3C-carborundum (uniaxially strained by -1% along [110]) was studied in PET-MAD-S 1.6 (machine-learned potential), where its mean lattice thermal conductivity at 300 K equals 486.6 W/(m K) and its mean lattice thermal conductivity at 300 K with a single isotope of each element equals 557.0 W/(m K). In experiments on unstrained SiC (β, F-43m), the thermal conductivity is 4.9 W/(cm K). Within PET-OMat-S (machine-learned potential), zinc-blende ZnSe is found to have a mean lattice thermal conductivity at 300 K of 15.86 W/(m K) and a mean lattice thermal conductivity at 300 K with a single isotope of each element of 16.70 W/(m K). Experiment gives it a thermal conductivity of 18 W/(m K) (300 K, CVD material).